First-principles data

Formula	Symmetry	Case	Method	Lowest optical phonon at the zone centre (negative if imaginary) [cm⁻¹]
Zr₂HfN₃	Immm	-	MACE-MPA-0 (machine-learned potential)	109.0
D022 VPt₃	-	+1.5% [110] uniaxial strain, lateral dimensions fixed	PET-OMat-S (machine-learned potential)	97.65